Relaxed structures from a DFT study of GaCl3 adsorbed on bare monoclinic HfO2(-111)

They can include metastable forms and reference structures, such as a clean host or a free molecule. Learned potentials proposed many of the starting structures, and made any amorphous part.

A slab (Cl3GaHf36O72), relaxed in r2SCAN+rVV10 with the first 36 atoms held:
112
Lattice="11.8704 0 0 -4.9449 11.0328 0 0 0 30" pbc="T T F"
O 7.925 3.174 5
O 2.319 6.852 5
O -3.286 10.529 5
O 10.59 0.415 5.448
O 4.985 4.093 5.448
O -0.62 7.771 5.448
O 4.385 0.5 5.553
O -1.22 4.177 5.553
O 5.045 7.855 5.553
O 8.164 0.628 5.949
Hf 9.442 2.306 5.904
O 2.559 4.306 5.949
Hf 3.837 5.984 5.904
O -3.046 7.983 5.949
Hf -1.768 9.662 5.904
O 1.771 1.988 6.135
O 8.036 5.665 6.135
O 2.431 9.343 6.135
Hf 3.791 2.556 6.16
Hf -1.815 6.234 6.16
Hf 4.451 9.911 6.16
Hf 6.25 0.095 6.445
Hf 0.579 0.316 6.425
Hf 0.645 3.773 6.445
Hf 6.844 3.994 6.425
Hf 6.91 7.45 6.445
Hf 1.239 7.671 6.425
O 5.826 2.099 6.943
O 0.221 5.776 6.943
O 6.486 9.454 6.943
O -0.571 2.208 7.154
O 5.695 5.886 7.154
O 0.089 9.564 7.154
O 8.513 3.061 7.492
O 2.908 6.738 7.492
O -2.697 10.416 7.492
O 3.726 2.894 8.128
O -1.863 6.569 8.129
O 4.39 10.236 8.124
O 6.625 0.172 8.492
O 1.04 3.869 8.506
O 7.296 7.532 8.499
O 0.228 0.258 8.735
O 6.489 3.947 8.723
O 0.884 7.613 8.728
Hf 5.487 2.026 9.025
Hf -0.106 5.699 9.045
Hf 6.135 9.377 9.035
O 4.215 0.419 9.23
O -1.384 4.103 9.185
O 4.883 7.776 9.218
Hf -0.273 2.245 9.268
Hf 5.981 5.915 9.29
Hf 0.358 9.586 9.264
Hf 8.539 3.529 9.494
Hf 2.939 7.195 9.498
Hf -2.679 10.881 9.499
O 9.661 1.673 9.565
O 4.038 5.36 9.574
O -1.581 9.012 9.565
Hf 8.371 0.116 9.714
Hf -2.845 7.419 9.737
Hf 2.756 3.775 9.771
O 1.776 1.823 10.047
O 8.038 5.501 10.037
O 2.409 9.187 10.03
O 7.23 1.938 10.251
O 1.648 5.636 10.317
O -4.012 9.261 10.3
O 4.502 2.907 10.594
O -1.129 6.519 10.634
O 5.16 10.248 10.625
O -0.219 2.766 11.26
O 6.032 6.325 11.323
O 0.377 9.987 11.304
O 8.823 3.556 11.623
O -2.394 10.868 11.624
O 3.305 7.389 11.694
O 8.006 0.004 11.763
O -3.197 7.337 11.835
O 2.4 3.671 11.856
Hf 2.09 9.094 12.195
Hf 1.416 1.789 12.345
Hf 7.727 5.383 12.311
Hf -3.67 9.316 12.35
Hf 7.623 1.978 12.389
O 0.826 7.52 12.379
Hf 2.062 5.727 12.454
O 0.226 0.09 12.626
O 5.649 1.349 12.586
Hf 4.491 3.138 12.555
Hf -1.135 6.907 12.592
Hf 5.13 10.647 12.59
O 6.508 3.714 12.659
Hf -0.609 10.811 12.828
Hf -1.147 3.495 12.851
O 0.146 5.195 12.878
O 6.203 8.806 12.865
O 4.081 5.119 12.953
Hf 5.133 6.955 12.992
O 9.629 1.592 13.053
O -1.769 8.941 13.231
O 3.27 1.612 13.32
O -2.296 5.336 13.293
O 3.69 9.575 13.68
O 0.349 2.602 13.764
O 6.703 6.195 13.809
O 0.999 9.925 13.842
Cl 2.767 6.875 14.667
Ga 2.451 10.22 14.949
Cl 7.446 1.464 15.037
Cl 2.57 9.575 16.955
